Task: estimate the DFT (r2SCAN) result for RuNbO<sub>4</sub> (ruthenium niobium oxide) (#65).
Answer: DOS near E<sub>F</sub> (about ±0.4 eV) 0.573 states/eV per atom

Task: estimate the DFT (PBEsol) result for neutral V<sub>N</sub> (next to 4 Hf, 1 Nb and 1 Zr) in Hf<sub>2</sub>ZrNbN<sub>4</sub> (hafnium zirconium niobium nitride) (#65) (supercell of 32 atoms).
Answer: DOS near E<sub>F</sub> (about ±0.4 eV) 0.345 states/eV per atom

Q: What does DFT (PBEsol) give for MgAl3B8 (Pmmm)?
A: The DOS near E<sub>F</sub> (about ±0.4 eV) is 0.102 states/eV per atom.

Task: estimate the DFT (PBEsol) result for neutral V<sub>Co</sub> in CoNiGe<sub>4</sub> (cobalt nickel germanide) (#166) (supercell of 24 atoms).
Answer: DOS near E<sub>F</sub> (about ±0.4 eV) 0.437 states/eV per atom